According to PBE+D3, Sn3S5Se in Cm has a direction-averaged hole mass mh (harmonic mean) of 0.769 m₀.